With r2SCAN, we obtain for a neutral missing Ra atom in trigonal Ra2MnF6 [P-3m1] (27-atom cell, μi = μi(pure element)) (remark: doubtful: the cell's symmetry or starting geometry may have kept it from a lower structure) a formation enthalpy of 6.80 eV.
With HSE06, we obtain for the (010) surface of Sr5SnSe6 [C2/m] (13.1 Å film) a conduction band minimum below the vacuum level of 1.57 eV.
Calculations on ScNbCo2Sb2 [Pmn21] with r2SCAN+rVV10 yield an average electron effective mass of 1.42 m_0.
With r2SCAN, we obtain for a neutral Cd-on-Te antisite (site 1 of 6) in CdHg2Zn3Te6 [Pm] (24-atom cell) a theoretical gap between the highest occupied and lowest unoccupied levels of 0.193 eV.
Calculations on Sc2Ir5P2 [P4/mmm] with r2SCAN yield a lattice parameter a of 4.006 Å and a unit cell dimension c of 8.431 Å.
With r2SCAN, we obtain for tetragonal manganese disilicide(0 0 1) [I4/mmm] (11.0 Å thick film) (remark: doubtful) a M_orb for the most magnetic atomic species of 0.010 μ_B.
Calculations on Y substituting for U in cubic UIr2 [Fd-3m] (on 1 of 8 sublattice sites) with PBEsol (remark: doubtful) yield a net spin magnetic moment per cell of 7.604 μ_B.
With PBEsol+DMFT, we obtain for Nb2RuIr3 [P2/m] a maximum long-time d-shell magnetic moment in the paramagnetic phase of 0.041 μ_B, a max. instantaneous d moment of 1.698 μ_B and a m*/m_band of 1.067.
With HSE06, we obtain for monoclinic Ba2LaTaO6 [C2/m] a theoretical widest DOS gap near the Fermi level EF of 5.145 eV and a theoretical gap between the highest occupied and lowest unoccupied levels of 5.145 eV.
With PBEsol, we obtain for neutral interstitial C in orthorhombic Fe3Co2Ni7 [Amm2] (periodic cell with 24 atoms) a maximum host-atom displacement Δr_max of 0.101 Å.
Calculations on rhombohedral HfTaVC2(11-20) [R3m] (7.8 Å thick film) with HSE03 (remark: doubtful: it includes the strain energy of another functional's geometry) yield an E_surf of 3.19 J m-2.
Calculations on the (010) surface of Pd8Ga2Ge [Immm] (10.5 Å film) with r2SCAN+SOC yield a DOS near EF (about ±0.2 eV) of 0.397 states/eV per atom.
Calculations on monoclinic K5AuCl4 [C2/m] with HSE06 yield a shortest interatomic distance of 3.142 Å.
Calculations on vanadium substituting for Hf in a sheet of HfTaS2Se2 (on 1 of 6 sublattice sites) with r2SCAN yield a lattice parameter a of 3.558 Å, a b of 6.207 Å, a distance between the outermost atomic planes of 3.141 Å, an avg. dopant–NN distance (6 neighbors) of 2.558 Å and a relative change in area per atom of 0.100 %.
Calculations on cubic Mo3Zn2N [P4_132] with PBEsol yield a vL (polycrystal) of 6.493 km s⁻¹, a transverse elastic wave velocity in the polycrystal of 3.455 km s⁻¹ and a θD from elastic constants of 492.4 K.
With HSE06, we obtain for Pb substituting for Bi in orthorhombic LaSc2BiO6 [Pmm2] (on 1 of 4 sublattice sites) a theoretical widest DOS gap near the Fermi level EF of 4.016 eV and a theoretical gap between the highest occupied and lowest unoccupied levels of 0.000 eV.